First-principles data

magnesium germanium nitride (MgGeN₂) (space group P3m1, #156), -1.5% biaxial strain parallel to (0001) by GGA-PBEsol → bulk modulus K 152 GPa
cesium auride (CsAu) (space group Pm3̄m, #221), +1% biaxial strain parallel to (001) by GGA-PBEsol → bulk modulus K 15 GPa